{"formula": "Ag1 Cs4 I3", "sg": "Cmmm, No. 65", "xc": "r2SCAN", "calculated maximum gap around the Fermi energy [eV]": 2.461, "calculated occupied-unoccupied gap [eV]": 2.461}
{"formula": "xifengite (Fe5Si3)", "case": "Co on the Si site, 1 in every 12 substituted", "xc": "r2SCAN", "remark": "doubtful: the cells may differ in a second way, such as a distortion that only some of them made, so their differences needn't come from the stated change", "unit cell dimension a [angstrom]": 6.726, "c-axis lattice parameter [angstrom]": 4.657, "average distance from the dopant site to its 11 nearest neighbors [angstrom]": 2.485, "volumetric strain based on volume per atom [%]": 0.909}
{"formula": "KCaClBr2", "sg": "Cmcm", "xc": "PBEsol", "ΔHf [eV/atom]": -2.16}
{"formula": "Mo5 Ta1 W1", "sg": "I4mm, No. 107", "case": "neutral antisite Mo on the Ta sublattice, 35-atom simulation cell", "xc": "SCAN+rVV10", "N(E) within ~0.4 eV of EF [states/eV per atom]": 0.479}
{"formula": "Cr3Si-type Nb3Pt", "case": "Cu on the Pt site, 1 in every 8 substituted", "xc": "r2SCAN", "substitution energy [eV]": 1.88}
{"formula": "CaY2Cu6", "sg": "P6/mmm", "case": "(10-10) surface, 6.3 Å film", "xc": "r2SCAN", "work function [eV]": 3.68}
{"formula": "CaNiSb2", "sg": "P4/nmm", "case": "(100) surface, 10.8 Å film", "xc": "r2SCAN+rVV10", "surface energy [J/m2]": 0.93}
{"formula": "ZrTaAlC", "sg": "P63mc", "case": "(10-10) surface, 13.7 Å film", "xc": "r2SCAN+SOC", "remark": "doubtful: it includes the strain energy of another functional's geometry", "surface energy [J/m2]": 2.75}